Calculated properties

* orthorhombic titanium orthosilicate (Cmmm), (100)-oriented surface, d_slab = 9.4 Å: DFT-PBE average nearest-neighbor distance 1.796 Å, slab thickness between the outermost nuclei 8.789 Å, shortest nearest-neighbor distance 1.707 Å
* cubic LiSc2Pt (Fm-3m), (110)-oriented surface, d_slab = 9.2 Å: PET-OMAD-S (machine-learned potential) surface energy per unit area 1.27 J m⁻²